crystal, space group, system, functional, remark, principal ²⁹Si hyperfine value (smallest in size) [MHz], principal ²⁹Si hyperfine value (middle in size) [MHz], principal ²⁹Si hyperfine value (largest in size) [MHz]
3C-SiC, F4̄3m, "Mo(Si) defect, 3C polytype, charge 0, spin 1, about Td symmetry, nucleus: Si with 4 C at 1.87 to 1.89 Å, 3.12 Å from the atom with the most spin, mean of 12 alike", hybrid DFT (HSE06), the isotropic part lacks core polarization, -22.7, -22.7, -27.0
alpha-quartz SiO₂, P3₂21, "S(O)–v(O) complex, charge -1, spin 1/2, about C1 symmetry, nucleus: Si with 4 O at 1.58 to 1.62 Å, 5.18 Å from the atom with the most spin", hybrid DFT (HSE06), "a lower, rearranged state exists; the isotropic part lacks core polarization", -16.4, -16.6, -20.4
c-Si, -, "Au(Si)–Te(Si) complex, charge +1, spin 1, about C3v symmetry, nucleus: Si with 4 Si at 2.34 to 2.36 Å, 5.79 Å from the atom with the most spin, mean of 3 alike", hybrid DFT (HSE06), the ground state is unsure; the isotropic part lacks core polarization, -4.26, -4.40, -8.80